Calculated properties

Calculations on face-centered cubic elemental rhodium with WC yield a D(E) averaged from about 0.4 eV below to about 0.4 eV above EF of 1.421 states/eV per atom. Calculations on Ti4CoBi2 in #15 with BEEF-vdW yield a D(E) averaged from about 0.4 eV below to about 0.4 eV above EF of 1.024 states/eV per atom. Calculations on Ba3PtPd4Au4 in #3 with r2SCAN+rVV10 yield a D(E) averaged from about 0.4 eV below to about 0.4 eV above EF of 0.290 states/eV per atom. Calculations on Nb substituting for Al in A15 V3Al (1 out of 8) with r2SCAN+D3(BJ)-ATM yield a D(E) averaged from about 0.4 eV below to about 0.4 eV above EF of 1.278 states/eV per atom. Calculations on NiCuAl3 in #156 with TPSS yield a D(E) averaged from about 0.4 eV below to about 0.4 eV above EF of 0.206 states/eV per atom. Calculations on SrNiGa3 in I4mm with WC yield a D(E) averaged from about 0.4 eV below to about 0.4 eV above EF of 0.506 states/eV per atom. Calculations on Ge substituting for Al (next to 6 Al, 2 Cu, 2 Ti and 2 W) in Ti2WCuAl8 in #38 (1 out of 24) with PBEsol yield a D(E) averaged from about 0.4 eV below to about 0.4 eV above EF of 0.453 states/eV per atom. With HSE06, we obtain for a neutral P antisite on the Rh site in SrRh2P2 in #139 (25 atoms/cell) a D(E) averaged from about 0.4 eV below to about 0.4 eV above EF of 0.330 states/eV per atom.